Simulation summary

vacuum-separated Hf0.5Zr0.5O2 (111) slab containing 6 cation planes and constructed from the non-centrosymmetric orthorhombic structure (space group Pca2_1), polar axis c, Hf and Zr in alternate planes, with 1 × (OH⁻ added on the positive face and H⁺ added on the negative face), doped with 2 La for Hf and 1 O vacancy per 45 Å² cell, dopants in the outermost cation layer at the polarization's negative face by PBEsol on r²SCAN+rVV10 geometries (remark: not checked against measurements; sensitive to the arrangement of H) => E_vac offset change vs. undoped film (P+ face minus P− face) 0.59 eV
vacuum-separated ZrO2 (001) slab containing 6 cation planes and constructed from the non-centrosymmetric orthorhombic structure (space group Pca2_1), [001] polar axis, 1×2 in-plane cell, 2 × (OH⁻ added to the positive side, H⁺ to the negative side), 2 × Zr→Sm substitution and 1 × O vacancy in each 53 Å² cell, dopants at mid-thickness by r²SCAN+rVV10 (remark: not checked against measurements; the doped film is only metastable; includes a rearrangement of a face; sensitive to the arrangement of H; its sign can depend on which middle layer the dopants took) => E_vac offset change vs. undoped film (P+ face minus P− face) -1.40 eV